DFT results

| compound | system | theory | Wiberg index of the Mo–O_alc bond to the ligand | lowest molybdenum–carboxyl oxygen Wiberg bond order | Mo–O(ligand carboxyl) Wiberg bond order (max.) | Mo–O(oxo) WBI | lowest Wiberg index between molybdenum and an aqua ligand | maximum Mo–OH₂ Wiberg bond index |
|---|---|---|---|---|---|---|---|---|
| [MoO(C₆H₅O₇)(H₂O)₂] species in an aqueous medium | distorted octahedral, doublet, ligand bound by 1 alcohol O and 2 carboxyl O, protonated at carboxyl O; ligand, in any protonation state: citrate | ωB97M-V/SMD//B3LYP-D4 with no outer waters | 0.83 | 0.30 | 0.56 | 1.94 | 0.31 | 0.33 |